formula	symmetry	case	theory	cell volume per atom [Å^3/atom]
orthorhombic HfNbTi₂Si₄	#47	(100) biaxial strain, ε = -1.6%	DFT-PBEsol	15.0